Calculated properties

Within r²SCAN+rVV10, the reaction In-O + H2O → In-OH + H-O of one molecule with one In-O bond in amorphous InGaZnO4 (at one 2.09 Å bond picked as typical, with the attacked In bonded to 5 O, and the leaving O to 1 Ga, 1 Zn and 1 In at angles of 102° and 137° to the bond, with the molecule beside it, before it reacts) (remark: a learned potential made the glass; other bonds change too) is found to have a Bader charge of the attacked In of 1.92 e, a Bader charge of the leaving O of -1.30 e, a Bader charge of the molecule's O of -1.32 e and a Bader charge of the transferred H of 0.64 e.
H2O adsorbed on AlN(0001) with NH2 on 3/4 of the top Al atoms and NH3 on the remaining 1/4 (molecularly adsorbed at 1.00 per nm²) was studied in HSE06-D3//r²SCAN+rVV10 (remark: not checked against measurements; the slab has an unscreened polarization field), where its adsorption energy (negative if bound) equals -0.33 eV.
Within transition-state theory on r²SCAN+rVV10, the reaction [C4H7O]* + MoCl5 → Cl* + [C4H7O]MoCl4* at a full inhibitor layer of butanal (bound by butanal → C4H7O* + ½ H2; 5.6 per nm²), less one molecule per cell, on clean TiN(100) (1.78 nm² surface unit cell, gas-phase pressure of 10 Pa) (remark: not checked against measurements; an upper limit; in the adsorbed product the ligand only bridges to the surface; its electronic state is in doubt; other bonds change too; the adsorbed precursor is ionized, so this holds only at about one per cell; with estimated vibrations) is found to have a log10 of the net rate per site in s⁻¹, ignoring competing reactions (250 °C) of 4.1, a log10 of the net rate per site in s⁻¹, ignoring competing reactions (400 °C) of 4.1 and a log10 of the net rate per site in s⁻¹, ignoring competing reactions (550 °C) of 4.0.
Within CCSD(T)//ωB97X-D3(BJ), fragmentation of a free AlS molecule into the Al⁻ anion and atomic sulfur upon electron capture (remark: not checked against measurements) is found to have a thermochemical threshold energy at 0 K of 3.67 eV.
The reaction Si-O + HF → Si-F + H-O of one molecule with one Si-O bond in vitreous Si2N2O (pre-reaction complex at one representative 1.61 Å Si–O bond, attacked Si coordinated by 3 O and 1 N, leaving O by 2 Si, Si–O–Si angle 122°) was studied in r²SCAN+rVV10 (remark: a learned potential made the glass), where its Bader charge of the attacked Si equals 3.23 e, its Bader charge of the leaving O equals -1.64 e, its Bader charge of the molecule's F equals -0.81 e and its Bader charge of the transferred H equals 0.72 e.
the gas-phase dissociative ionization e⁻ + ZrCl(OMe)2 → Zr(OMe)2 + Cl⁺ + 2 e⁻ was studied in r²SCAN-D4//ωB97X-D3(BJ) (remark: not checked against measurements; a ground state's spin is unsure), where its thermochemical threshold energy at 0 K equals 18.56 eV.
Within DFT (r2SCAN), HfCuSi in Pnma (r2SCAN cell and atomic positions, with c > a > b) is found to have a ballistic conductance per area (across the (001) plane) of 0.343 ×10¹⁵ S/m², a ballistic conductance per area (across the (100) plane) of 0.481 ×10¹⁵ S/m², a ballistic conductance per area (across the (010) plane) of 0.373 ×10¹⁵ S/m², a ballistic conductance per area (across the (110) plane) of 0.397 ×10¹⁵ S/m², a ballistic conductance per area (across the (101) plane) of 0.446 ×10¹⁵ S/m² and a ballistic conductance per area (across the (011) plane) of 0.371 ×10¹⁵ S/m².
A free-standing 1.71 nm thick (0001) film of Ru in P63/mmc (8 atomic layers, with 7.9 O atoms/nm² adsorbed in an ordered layer on the top face, 300 K, current along [11-20]) was studied in RPBE on rescaled r²SCAN geometries (remark: not checked against measurements), where its ballistic conductance per width equals 26.6 G₀/nm, its ballistic conductance per cross-sectional area equals 1.19 ×10¹⁵ S/m², its ratio to the bulk's ballistic conductance per area equals 0.833, its ratio to the bulk's conductivity (at the same constant relaxation time) equals 0.580 and its ratio to the clean film's ballistic conductance (along the same crystal direction) equals 0.801.